Computed values

Calculations on the reaction GeH4(g) → GeH3* + H* (dissociative adsorption) at the two atoms of one dimer (bare Si and bare Si) on clean Si(001)-2×1, strained by +1.5% in its plane (2.44 nm² cell) with RPBE//r²SCAN+rVV10 (remark: not checked against measurements) yield an adsorption energy before reaction (negative if bound) of 0.07 eV and a reaction energy (from the separated reactants to the product) of -1.82 eV.